Simulation summary

formula	space group	functional	bulk modulus K [GPa]
MgWRh2	P4/mmm	WC	178